Computed values

formula & functional & remark & energy change on exchange with a surface atom [eV] \\
\hline
single W adatom on Cu(100) with 0.25 ML Si substituted into the top layer & r2SCAN+rVV10 & the adatom is metastable, as it's lower once it enters or rearranges the surface; functionals disagree on its spin; the added element's arrangement is assumed & -1.849 \\